Calculated properties

- tetragonal BaPbTi2O6 (I4mm), -1% biaxial strain parallel to (110): DFT-PBEsol (remark: doubtful: it relaxed to a cell whose proportions differ from the given one's by over 8%) energy relative to the unstrained structure 1.691 meV atom⁻¹, mean in-plane stress σ∥ (positive = tensile) -2.217 GPa
- SiO2 (C2221), -3% biaxial strain in the (100) plane: DFT-PBEsol energy relative to the unstrained structure 8.520 meV atom⁻¹, mean in-plane stress σ∥ (positive = tensile) -2.627 GPa
- HfTa2C3 (P-3m1), -2.4% biaxial strain in the (0001) plane: SevenNet-0 (machine-learned potential) energy relative to the unstrained structure 16.88 meV atom⁻¹, mean in-plane stress σ∥ (positive = tensile) -9.703 GPa
- orthorhombic Hf4CN3 (Cmmm), uniaxial strain ∥ [010]: -1.5%: PET-OMat-S (machine-learned potential) energy relative to the unstrained structure 4.228 meV atom⁻¹, uniaxial stress (tension positive) -7.740 GPa
- trigonal Ti4In2CN (P-3m1), uniaxial strain ∥ [11-20]: +1.5%: MACE-MPA-0 (machine-learned potential) energy relative to the unstrained structure 2.191 meV atom⁻¹, uniaxial stress (tension positive) 3.110 GPa
- Sb2SeTe2, nanosheet, biaxial in-plane strain ε = +1.6%: PET-MAD-S 1.6 (machine-learned potential) energy relative to the unstrained structure 3.655 meV atom⁻¹, average in-plane stress (tensile positive) 1.145 N/m
- gamma-Li3PO4, -3% biaxial strain parallel to (001): MACE-MPA-0 (machine-learned potential) energy relative to the unstrained structure 9.236 meV atom⁻¹, mean in-plane stress σ∥ (positive = tensile) -5.037 GPa
- monoclinic La2Pd2ZnSn (Pc), +2.4% biaxial strain parallel to (100): PET-OMAD-S (machine-learned potential) (remark: doubtful: it relaxed to a cell whose proportions differ from the given one's by over 8%) energy relative to the unstrained structure 5.951 meV atom⁻¹, mean in-plane stress σ∥ (positive = tensile) 1.693 GPa
- BiVBr6, nanosheet, uniaxial strain of +3% parallel to the shortest primitive vector: SevenNet-l3i5 (machine-learned potential) energy relative to the unstrained structure 1.480 meV atom⁻¹, uniaxial stress (tension positive) 0.307 N/m
- pilsenite (Bi4Te3), -1.5% biaxial strain parallel to (0001): DFT-PBE energy relative to the unstrained structure 3.006 meV atom⁻¹, mean in-plane stress σ∥ (positive = tensile) -0.896 GPa
- monoclinic ordered Hf0.5Zr0.5O2 (P2_1/m), +1% strain along [100], no Poisson relaxation: PET-OMat-S (machine-learned potential) energy relative to the unstrained structure 0.924 meV atom⁻¹, uniaxial stress (tension positive) 2.539 GPa
- pyrite-type MgTe2, +3% biaxial strain parallel to (111): MACE-MPA-0 (machine-learned potential) energy relative to the unstrained structure 11.07 meV atom⁻¹, mean in-plane stress σ∥ (positive = tensile) 1.873 GPa
- CaH4ZnO4, sheet, +1% biaxial strain in its plane: DFT-PBE energy relative to the unstrained structure 0.527 meV atom⁻¹, average in-plane stress (tensile positive) 0.667 N/m
- rhombohedral ordered ZnSn0.5Si0.5O3 (R3), +1.12% [0001]/[1-100] shear strain: optB88-vdW energy relative to the unstrained structure 0.335 meV atom⁻¹, shear stress τ 0.952 GPa
- RbKH4N2 (Pm), +1.5% uniaxial strain along [100]: DFT (LDA) energy relative to the unstrained structure 0.184 meV atom⁻¹, uniaxial stress (tension positive) 0.445 GPa
- Mo2S3Te (P3m1), +3% uniaxial strain along [0001]: PBE+D3(BJ) energy relative to the unstrained structure 2.703 meV atom⁻¹, uniaxial stress (tension positive) 1.590 GPa